Computed values

Task: estimate the r2SCAN ΔSCF on r2SCAN+rVV10 geometries result for a surface Hf atom (bonded to 6 O, and to O and C of the adsorbate; 0.9 Å below the adsorbate-free surface's top heavy atom) beside intact adsorbed CO2 on clean monoclinic HfO2(-111) surface (adsorbate coverage of 0.76 per nm²) (remark: its lab check passed, but had no case like this; less sure for a transition metal in a compound).
Answer: XPS chemical shift of Hf 4f7/2 from the substrate component 0.30 eV, initial-state term of ΔEB(Hf 4f7/2) relative to the substrate line 0.19 eV and ΔBE_final(Hf 4f7/2) vs. substrate peak 0.11 eV